Task: estimate the PBEsol with a finer k-mesh on r2SCAN+rVV10 geometries result for a shorted metal-ferroelectric-metal structure of Pca2_1 Hf0.5Zr0.5O2(111) with Ru(0001) as top and bottom electrodes (6 cation planes thick, ordered alloy, hcp Ru strained to fit the film, abrupt single-domain model, polarization counted from cubic fluorite, polarized from bottom to top, with one added O atom just above cation plane 5 from the bottom (by its place in the cubic fluorite), one per 45 Å², neutral cell) (remark: not checked against measurements).
Answer: formation energy of the added O (relative to O2 at 0 K, uncorrected) 1.14 eV